Simulation summary

- Zr4SnSe10, neutral vacant selenium site (site 1 of 5) in a sheet, relative to the pure elements, supercell of 30 atoms: optPBE-vdW (remark: doubtful: it includes the strain energy of another functional's geometry) ΔEf 2.26 eV
- TiFe2Al (P4/mmm, tetragonal), neutral vacant iron site, relative to the pure elements, supercell of 32 atoms: r²SCAN (remark: doubtful: the cells may be in different spin or electronic states, so their differences needn't come from the stated change) ΔEf 0.97 eV
- Pb6S2SeTe3 (C2, monoclinic), neutral interstitial tellurium, relative to the pure elements, supercell of 36 atoms: r2SCAN+rVV10+SOC (remark: doubtful: it includes the strain energy of another functional's geometry) ΔEf 1.68 eV
- SrAu10Zn2 (P-1, triclinic), neutral interstitial gold, relative to the pure elements, supercell of 26 atoms: HSE (remark: doubtful: it includes the strain energy of another functional's geometry) ΔEf 1.42 eV
- Ca3Pd4Bi2 (C2/m, monoclinic), neutral vacant palladium site (10-fold site), relative to the pure elements, supercell of 36 atoms: SevenNet-0 (machine-learned potential) ΔEf 0.50 eV
- La2FeZnO6 (R-3, rhombohedral), neutral iron on the zinc site, relative to the pure elements, supercell of 40 atoms: GGA-PBEsol (remark: doubtful) ΔEf 0.01 eV
- BaLaAl2O6 (Fm-3m), neutral O vacancy, 40-atom cell, from the pure elements: GGA-PBEsol ΔEf 0.41 eV
- Ca3Sn (P63/m, hexagonal), neutral vacant calcium site, Ca-rich environment, 24 atoms per supercell: r2SCAN+D3(BJ)-ATM+SOC (remark: doubtful: it includes the strain energy of another functional's geometry) ΔEf 0.65 eV
- Ba3Ti2SnO9 (P-3m1), neutral Ba vacancy (site 2 of 2), 30-atom cell, from the pure elements: r²SCAN ΔEf 9.75 eV
- MgScZn3 (P21/m, monoclinic), neutral vacant zinc site (9-fold site), relative to the pure elements, supercell of 40 atoms: HSE (remark: doubtful: it includes the strain energy of another functional's geometry) ΔEf 1.10 eV
- Ga6Al2NP7 (Pm, monoclinic), neutral vacant phosphorus site (site 5 of 7), relative to the pure elements, supercell of 32 atoms: GGA-PBEsol ΔEf 3.00 eV
- Cu2O3 (Cmmm, orthorhombic), neutral vacant copper site (site 1 of 3), Cu-rich environment, 30 atoms per supercell: SevenNet-0 (machine-learned potential) ΔEf 4.23 eV
- VRuMo2O10 (P4), neutral O vacancy (next to 2 Ru), 28-atom cell, from the pure elements: GGA-PBEsol ΔEf 3.62 eV
- TaNi4Cu (F-43m, cubic), neutral vacant copper site, relative to the pure elements, supercell of 24 atoms: GGA-PBEsol ΔEf 1.99 eV
- Ta2Pd9Te (P4/mmm), neutral O interstitial, 24-atom cell, from the pure elements: MACE-MPA-0 (machine-learned potential) ΔEf -0.84 eV
- BaSn2O3 (Pnna), neutral Ba vacancy, 24-atom cell, from the pure elements: r2SCAN+D3(BJ) ΔEf 7.23 eV
- ScAuSi (P-6m2, hexagonal), neutral vacant scandium site (site 2 of 2), relative to the pure elements, supercell of 24 atoms: GGA-PBEsol ΔEf 2.92 eV
- Hf3TaRu2 (P4/mmm), neutral Ru-on-Ta antisite, 24-atom cell, from the pure elements: PET-OMat-S (machine-learned potential) ΔEf -0.59 eV
- La5Zn2Sn (I4/mcm), neutral Sn-on-Zn antisite, 32-atom cell, from the pure elements: PET-OMat-S (machine-learned potential) ΔEf -1.17 eV
- Ba3Ca (Fm-3m, cubic), neutral vacant barium site (next to 4 Ba and 4 Ca), Ba-rich environment, 32 atoms per supercell: HSE (remark: doubtful: it includes the strain energy of another functional's geometry) ΔEf 0.47 eV
- AgCuIn2Se2Te2 (C2), neutral Te vacancy, 32-atom cell, from the pure elements: r²SCAN ΔEf 2.06 eV
- RaCd2P2 (I4/mmm, tetragonal), neutral interstitial cadmium, relative to the pure elements, supercell of 25 atoms: r²SCAN ΔEf 4.03 eV
- ZrWO4 (I41/amd, tetragonal), neutral zirconium on the tungsten site, relative to the pure elements, supercell of 24 atoms: HSE (remark: doubtful: it includes the strain energy of another functional's geometry) ΔEf -6.64 eV
- Pb7S3Se3Te (P1), neutral Te interstitial, 28-atom cell, from the pure elements: r²SCAN ΔEf 2.23 eV
- HfGaS (P4/nmm), neutral Ga vacancy, 24-atom cell, from the pure elements: r2SCAN+SOC (remark: doubtful: it includes the strain energy of another functional's geometry) ΔEf 1.47 eV
- BiSb3SeTe5, neutral vacant tellurium site (site 2 of 5) in a sheet, relative to the pure elements, supercell of 20 atoms: LDA (remark: doubtful: it includes the strain energy of another functional's geometry) ΔEf 1.92 eV
- CoPd12In3 (P4/mmm), neutral Pd vacancy (site 5 of 5), 32-atom cell, from the pure elements: r²SCAN (remark: doubtful: it includes the strain energy of another functional's geometry) ΔEf 0.89 eV
- Pt8PdCu2 (P-1), neutral Pd-on-Cu antisite, 33-atom cell, from the pure elements: HSE (remark: doubtful: it includes the strain energy of another functional's geometry) ΔEf 0.37 eV
- Rh3PtGa2 (P2/m, monoclinic), neutral interstitial oxygen atom, relative to the pure elements, supercell of 24 atoms: GGA-PBEsol ΔEf 0.88 eV
- HfTi7N8 (Cmmm, orthorhombic), neutral interstitial nitrogen, relative to the pure elements, supercell of 32 atoms: PET-MAD-S 1.6 (machine-learned potential) ΔEf 3.72 eV
- SrPdRuGe2 (I-4m2, tetragonal), neutral vacant ruthenium site, relative to the pure elements, supercell of 25 atoms: GGA-PBEsol ΔEf 0.99 eV
- Ga2Al2AsSb3 (Cm, monoclinic), neutral vacant antimony site (site 3 of 6), relative to the pure elements, supercell of 48 atoms: r²SCAN (remark: doubtful) ΔEf 3.31 eV